First-principles data

Q: What does r2SCAN+rVV10 give for La-doped m-HfO2 (P21/c, 6.25% cation substitution, charge-compensating vacancies at 1.56% of O sites, dopants sequentially filling neighboring cation planes normal to the polar-phase b axis) (no applied stress or strain, modeled with a Hf30La2O63 cell) (remark: not checked against measurements)?
A: The computed band gap (counting any defect levels) is 4.04 eV.

Q: What does HSE06 on r2SCAN+rVV10 geometries give for ZrO2:In (Pca2₁, 6.25% cation-site substitution, 1.56% of O sites vacant for charge balance) (+2% biaxially strained (111) film, disorder represented by a single Zr30In2O63 SQS, concerted polarization flip via Pbcm as the oxygens pass between cations from one side of their plane to the other)?
A: The computed band gap (at the transition state) is 4.81 eV.

Task: estimate the HSE06 on r2SCAN+rVV10 geometries result for GaN (wurtzite), Lu content 33.3% of cation sites ((0001) film with εxx = εyy = -1% in the film plane, one Ga32Lu16N48 SQS supercell, all dipoles reversed together via the layered hexagonal structure).
Answer: computed band gap (at the transition state) 2.83 eV

Task: estimate the r2SCAN+rVV10 result for ZB ZnO containing 16.7% calcium (cation basis) (unstressed, disorder represented by a single Zn40Ca8O48 quasirandom cell) (remark: the same calculation in HSE06 missed its lab check).
Answer: computed band gap (counting any defect levels) 1.59 eV

Q: What does HSE06 on r2SCAN+rVV10 geometries give for Sb-substituted AlN in the layered hexagonal phase, kept flat, with Sb at 4.17% cation-site occupancy (unstressed, disorder represented by a single Al46Sb2N48 quasirandom cell) (remark: this method missed its lab check)?
A: The computed band gap (counting any defect levels) is 2.32 eV.

Q: What does HSE06 on r2SCAN+rVV10 geometries give for w-Al0.67Sc0.33N with 2.08% As on the anion sublattice (unstressed, disorder represented by a single Al32Sc16N47As quasirandom cell) (remark: this method missed its lab check)?
A: The computed band gap (counting any defect levels) is 3.68 eV.

Task: estimate the DFT-PBEsol result for a (001) superlattice of perovskite SrTiO3 and SrHfO3 (2 and 2 cation planes in turn, stress-free, space group Pmc21) (remark: not checked against measurements).
Answer: computed band gap 2.72 eV

Task: estimate the DFT-PBEsol result for rock salt GaN with Mg on 18.8% of the cation sites and compensating vacancies on 6.25% of the N sites (stress-free, one quasi-random Ga39Mg9N45 cell) (remark: the same calculation in HSE06 missed its lab check).
Answer: computed band gap (counting any defect levels) 1.05 eV

Q: What does DFT-PBEsol give for zinc blende GaN with Sr on 16.7% of the cation sites and Ge on 16.7% of the cation sites (stress-free, one quasi-random Ga32Sr8Ge8N48 cell) (remark: the same calculation in HSE06 missed its lab check)?
A: The computed band gap (counting any defect levels) is 0.45 eV.

Q: What does HSE06 on r2SCAN+rVV10 geometries give for Be/Ti co-substituted GaN in the layered hexagonal phase, kept flat, with cation-site fractions of 8.33% and 8.33%, respectively (unstressed, disorder represented by a single Ga40Be4Ti4N48 quasirandom cell) (remark: this method missed its lab check)?
A: The computed band gap (counting any defect levels) is 2.79 eV.

Q: What does DFT (LDA) give for HfO2:Pr (Pca2₁, 12.5% cation-site substitution, 3.12% of O sites vacant for charge balance) (unstressed, disorder represented by a single Hf28Pr4O62 quasirandom cell) (remark: not checked against measurements; the polar phase is strongly distorted; 4f levels left out)?
A: The computed band gap (counting any defect levels) is 3.87 eV.

Task: estimate the HSE06 on r2SCAN+rVV10 geometries result for a ZrSSe/GaSe van der Waals bilayer in AbbA BaC stacking, upper ZrSSe layer with Se facing GaSe, S facing vacuum and Zr in between (stacking order: bottom → top, anions: uppercase, in-plane lattices: strained to match) (remark: not checked against measurements).
Answer: computed band gap 1.21 eV

Task: estimate the r2SCAN+rVV10 result for layered hexagonal (held flat) ZnO with Co on 4.17% of the cation sites (stress-free, one quasi-random Zn46Co2O48 cell) (remark: the same calculation in HSE06 missed its lab check).
Answer: computed band gap (counting any defect levels) 0.20 eV

Task: estimate the optB86b-vdW result for a vertical heterostructure of one GaSe monolayer on one polar α-In2Se3-type Al2Se3 monolayer (cells: 1×1 on 1×1, polar layer: strained to match, dipole toward GaSe, fourfold side at the interface) (remark: not checked against measurements).
Answer: computed band gap 0.94 eV

Q: What does HSE06 on r2SCAN+rVV10 geometries give for a bilayer of BiTeI (I-Bi-Te from the bottom) on BiTeI (Te-Bi-I from the bottom) in AbC BcA stacking (sites lettered from the bottom, anions in capitals) (remark: not checked against measurements)?
A: The computed band gap is 1.97 eV.

Task: estimate the rev-vdW-DF2 with spin-orbit coupling result for parallel-stacked bilayer MoSi2N4 (AbBcBbA BcCaCcB) (under a normal load of 2 GPa, stacking sequence read from the bottom, uppercase = anion) (remark: not checked against measurements).
Answer: computed band gap 1.50 eV